Q: What does HISS give for CdY₂Ag [P4/mmm, #123] ((001)-plane biaxial strain: +2.4%, cell clamped out of plane)?
A: The lowest q = 0 optical phonon frequency ν_opt (minus sign if imaginary) is 64.82 cm⁻¹.